First-principles data

Ge2MgSnTe5 (P3m1, no. 156), -1.5% [0001] uniaxial strain by DFT-LDA → near-Fermi-level density of states (DOS, window half-width ≈ 0.2 eV) 0.569 states/eV per atom
ordered Zr0.75Hf0.25O2 (P-4m2, no. 115), biaxial ε_∥ = +3%, (110) plane by optB88-vdW → calculated band gap E_g 4.0 eV
CrS8Sn2W, ultrathin sheet, +4.5% in-plane biaxial strain by DFT (PBEsol) (remark: doubtful) → work function 4.0 eV
CoFeMnNi (P2/m, no. 10) by DFT (PBE) → atomic volume 11 A^3/atom
Cu2NiSe3 (P-6m2, no. 187), under an applied pressure of 3 GPa by DFT (PBE) → near-Fermi-level density of states (DOS, window half-width ≈ 0.4 eV) 0.642 states/eV per atom, near-E_F spin polarization -12.97 %, highest spin magnetic moment among all atomic sites 0.370 μ_B
CaO6PbSnZr (F-43m, no. 216) by DFT (PBE) (remark: doubtful) → m_e* 0.38 m_e
ordered ZnS0.5Se0.5 (P3m1, no. 156), +1.6% (0001) biaxial strain, out-of-plane dimension fixed by DFT-LDA → calculated band gap E_g 1.4 eV
ordered Ta0.5Nb0.5C (P-6m2, no. 187), under an applied pressure of 3 GPa by WC → atomic volume 11 A^3/atom
AlLaO3 (P63/mmc, no. 194) by DFT (PBEsol) (remark: doubtful) → ε_s 56; vs expt.: AlLaO3 (rhombohedral perovskite, R-3c): static permittivity 24 (approximate value)
Cd2MgTe4Zn (P3m1, no. 156) by MACE-MPA-0+D3(BJ) (machine-learned potential) (remark: without LO-TO splitting) → ω_max(Γ) 264 cm⁻¹
Hg2STe (P3m1) by PET-MAD-S 1.6+D3(BJ) (machine-learned potential) → G_Hill 13.11 GPa, Hill-averaged Young's modulus 35.97 GPa, elastic stiffness coefficient c11 63.47 GPa, elastic stiffness coefficient c12 39.18 GPa, elastic stiffness coefficient c13 33.54 GPa, elastic stiffness coefficient c33 83.55 GPa
F6FeLiZn (P-31c, no. 163) by r2SCAN meta-GGA → calculated E_g sampled on the k-grid (possibly larger than the full-zone gap, set to 0 when less than 0.1 eV) 2.71 eV